Simulation summary

α-cristobalite SiO$_{2}$(101) slab bearing 4.9 single silanols (≡Si-OH) per square nanometer of surface, band of the rock of CH3 bonded to Si (mixed with the antisymmetric Si-C stretch of CH3 bonded to Si; motion of the slab's own bonds; the 3rd highest in wavenumber of 3 such; 2 modes per cell) at the reacting site before the step O-SiMe3* + SiH2(NEt2)2 → O-SiH2(NEt2)* + SiMe3(NEt2) (earlier: SiMe3(NMe2) binds at O-H and loses NMe2 as HNMe2), 1.6 nm² cell by PBEsol (remark: not checked against measurements; less sure, as it couples to atoms that were held) -> infrared intensity (per cell, field normal to the surface) 0.1 km/mol